{"compound": "thermal ALD of TiSi2 on Si-terminated C49-TiSi2(021) (axes a < c < b) from Ti(CH3CH(CH3)O)4, then Si2Cl6, then H2", "system": "doses: 10 Pa for 2 s then 100 Pa for 10 s then 100 Pa for 10 s, with 5 s purges", "method": "a mean-field microkinetic model on optB88-vdW//rev-vdW-DF2 (worse than guessing on published processes)", "remark": "this model missed its lab check; growth from the precursor alone may be false; the model has no sink for the precursor's carbon, so any that stays limits growth; no growth of TiSi2, with solid SiC favoured; that may be false, as this functional puts deposition too far uphill", "net number of Si atoms deposited per unit area per cycle at 100 °C [atoms/nm²]": 0.00, "net number of Ti atoms deposited per unit area per cycle at 100 °C [atoms/nm²]": 0.00, "net number of Si atoms deposited per unit area per cycle at 200 °C [atoms/nm²]": 0.00, "net number of Ti atoms deposited per unit area per cycle at 200 °C [atoms/nm²]": 0.00, "net number of Si atoms deposited per unit area per cycle at 300 °C [atoms/nm²]": 0.00, "net number of Ti atoms deposited per unit area per cycle at 300 °C [atoms/nm²]": 0.0098}